DFT results

## CdSiCS [P3m1], (11-20) facet, film 10.0 angstroms in thickness
hybrid DFT (HSE06) results
theoretical band gap: 1.67 eV

## ordered Hf0.75Ti0.25O2 [P-43m]
DFT (LDA) results
volume: 10.3 Å³ per atom